First-principles data

With HSE06, we obtain for AlGaTl$_{3}$Sb$_{5}$ (Imm2) a calculated bandgap energy of 0.00 eV.

With AM05, we obtain for Hf2RuGe (P21/m) a calculated bandgap energy of 0.00 eV.

With HSE06, we obtain for ordered HgTe$_{0.5}$S$_{0.25}$Se$_{0.25}$ (Cm) a calculated bandgap energy of 0.00 eV.

With r²SCAN+D3(BJ), we obtain for LaFCl$_{2}$ (R3m) (uniaxially strained by +1% along [1$\bar{1}$00]) a calculated bandgap energy of 4.71 eV.

Calculations on C$_{4}$H$_{6}$Cl$_{10}$Ge$_{4}$ (P$\bar{1}$) (same cell size and shape as C$_{4}$H$_{6}$Cl$_{10}$Si$_{4}$) with MGGAC yield a calculated bandgap energy of 5.10 eV.

Calculations on Hg$_{2}$MgSSe$_{2}$ (P3m1) (same cell size and shape as MgCd$_{2}$SSe$_{2}$) with BEEF-vdW yield a calculated bandgap energy of 0.00 eV.

With PBEsol, we obtain for ordered Mg$_{0.375}$Hg$_{0.625}$S (R3m) (pressure: 1 GPa) a calculated bandgap energy of 0.31 eV.

Calculations on AgCo$_{2}$Ta$_{2}$ (P4/mbm) with HSE06 yield a calculated bandgap energy of 0.00 eV.

With HSE06, we obtain for La$_{4}$GeTeSe$_{2}$ (I4/mmm) (same cell size and shape as La$_{4}$SnTeSe$_{2}$) a calculated bandgap energy of 0.00 eV.

Calculations on Ag$_{5}$Se$_{2}$Cl (C2/m) with vdW-DF-C09 yield a calculated bandgap energy of 0.83 eV.

With HSE06, we obtain for Mg3Nb2O8 (C2/m) (-1% uniaxial strain along [100]) a calculated bandgap energy of 5.93 eV.

With HSE06, we obtain for ordered Hf$_{0.75}$Zr$_{0.25}$PdGe (Pm) (-0.5% equibiaxial strain in (001)) a calculated bandgap energy of 0.00 eV.